rev-vdW-DF2 gives N (Immm) (at 3 GPa) an onset of strong absorption (10 per μm) of 7.065 eV, a reflectance at 589 nm of 5.115 %, a refractive index at 589 nm of 1.585, an extinction coefficient at 589 nm of 0.000, a refractive index at 193 nm of 1.904 and an extinction coefficient at 193 nm of 0.000. When N2 (solid) at ambient pressure is measured, the refractive index is 1.22 (4 K).
GW (G₀W₀@HSE06) predicts that monoclinic hafnium germanate (C2/m, No. 12) has an onset of strong absorption (10 per μm) of 7.349 eV, a reflectance at 589 nm of 8.231 %, a refractive index at 589 nm of 1.805, an extinction coefficient at 589 nm of 0.000, a refractive index at 193 nm of 2.091 and an extinction coefficient at 193 nm of 0.001.
GW (G₀W₀@r²SCAN) predicts that monoclinic MoSr$_{3}$O$_{6}$ (C2/m, No. 12) (at 10 GPa) has an onset of strong absorption (10 per μm) of 4.561 eV, a reflectance at 589 nm of 12.96 %, a refractive index at 589 nm of 2.125, an extinction coefficient at 589 nm of 0.000, a refractive index at 193 nm of 1.481 and an extinction coefficient at 193 nm of 1.013.
HSE06 gives MgCdZnSe3 (P63mc) an onset of strong absorption (10 per μm) of 3.702 eV, a reflectance at 589 nm of 17.62 %, a refractive index at 589 nm of 2.447, an extinction coefficient at 589 nm of 0.006, a refractive index at 193 nm of 2.331 and an extinction coefficient at 193 nm of 1.381.
HSE06 gives trigonal Zn$_{7}$MgS$_{7}$Se (P3m1, No. 156) an onset of strong absorption (10 per μm) of 4.506 eV, a reflectance at 589 nm of 16.23 %, a refractive index at 589 nm of 2.350, an extinction coefficient at 589 nm of 0.000, a refractive index at 193 nm of 3.162 and an extinction coefficient at 193 nm of 1.074.
HSE06+D3 predicts that SiSSe (P21/c) (-1% uniaxial strain along [001]) has an onset of strong absorption (10 per μm) of 4.402 eV, a reflectance at 589 nm of 14.84 %, a refractive index at 589 nm of 2.253, an extinction coefficient at 589 nm of 0.000, a refractive index at 193 nm of 2.916 and an extinction coefficient at 193 nm of 1.099.
QSGW predicts that cubic krypton (Im-3m, No. 229) has an onset of strong absorption (10 per μm) of 12.74 eV, a reflectance at 589 nm of 2.162 %, a refractive index at 589 nm of 1.345, an extinction coefficient at 589 nm of 0.000, a refractive index at 193 nm of 1.384 and an extinction coefficient at 193 nm of 0.000. In the lab, Kr (solid, Fm-3m) shows a refractive index of 1.346 (at 546.1 nm, solid at the triple point).
r2SCAN predicts that tetragonal Au$_{2}$TlPO$_{4}$ (I-42m, No. 121) has an onset of strong absorption (10 per μm) of 2.220 eV, a reflectance at 589 nm of 24.14 %, a refractive index at 589 nm of 2.902, an extinction coefficient at 589 nm of 0.277, a refractive index at 193 nm of 2.171 and an extinction coefficient at 193 nm of 1.332.
HSE06 predicts that orthorhombic potassium monoxide (Pnma, No. 62) has an onset of strong absorption (10 per μm) of 4.737 eV, a reflectance at 589 nm of 7.488 %, a refractive index at 589 nm of 1.754, an extinction coefficient at 589 nm of 0.000, a refractive index at 193 nm of 2.288 and an extinction coefficient at 193 nm of 0.983.
HSE06 gives trigonal Al$_{4}$Ga$_{2}$P$_{5}$As (P3m1, No. 156) (-4.5% biaxial strain in the (0001) plane) an onset of strong absorption (10 per μm) of 3.981 eV, a reflectance at 589 nm of 23.99 %, a refractive index at 589 nm of 2.920, an extinction coefficient at 589 nm of 0.000, a refractive index at 193 nm of 2.402 and an extinction coefficient at 193 nm of 3.188.
r²SCAN+rVV10 gives orthorhombic lead sulphide (Cmcm, No. 63) (at 8 GPa) an onset of strong absorption (10 per μm) of 1.888 eV, a reflectance at 589 nm of 46.88 %, a refractive index at 589 nm of 5.162, an extinction coefficient at 589 nm of 0.950, a refractive index at 193 nm of 1.340 and an extinction coefficient at 193 nm of 2.224. As measured, PbS (Fm-3m) at ambient pressure has a refractive index of 4.29 (at 619.9 nm).
HSE06 gives Na2CdBr4 (Cmmm) (-0.75% uniaxial strain along [001]) an onset of strong absorption (10 per μm) of 5.322 eV, a reflectance at 589 nm of 7.721 %, a refractive index at 589 nm of 1.770, an extinction coefficient at 589 nm of 0.000, a refractive index at 193 nm of 2.129 and an extinction coefficient at 193 nm of 0.521.